DFT results

According to RPBE, H diffusion along the coherent interface of Rh(111) with Ru(0001) (matched at 1:1 surface cells, rotated by 0°, Ru strained by -0.6% and -0.6%) (remark: the same calculation in r2SCAN missed its lab check; an idealized interface) has a relative energy of substitutional H, referenced to the most stable H state there of 1.31 eV and a ΔE(H_i) relative to the most stable H state there of 0.00 eV.
According to r2SCAN meta-GGA, H diffusion along the coincidence-site-lattice interface between Rh(111) and Ta-terminated WC-structured TaN(0001) (commensurate 16:13 interface supercell, rotated 13.9°, TaN strained 1.5%/1.5%) (remark: this method missed its lab check; an idealized interface) has a relative energy of substitutional H, referenced to the most stable H state there of 1.41 eV and a ΔE(H_i) relative to the most stable H state there of 0.00 eV.
At the RPBE level, H diffusion along the coincidence interface of Ru(0001) with Ti(0001) (coincidence lattice with 16:13 surface cells, θ = 13.9°, ε(Ti) = 2.2%, 2.2%) (remark: the same calculation in r2SCAN missed its lab check; an idealized interface; metastable, as the host can rebuild around the defect) shows a relative energy of substitutional H, referenced to the most stable H state there of 2.01 eV.
At the r2SCAN meta-GGA level, H diffusion along the coincidence interface of Ru(0001) with O-terminated α-quartz SiO2(0001) (matched at 13:4 surface cells, rotated by 13.9°, SiO2 strained by -0.9% and -0.9%) (remark: this method missed its lab check; an idealized interface) shows a relative energy of substitutional H, referenced to the most stable H state there of 1.25 eV.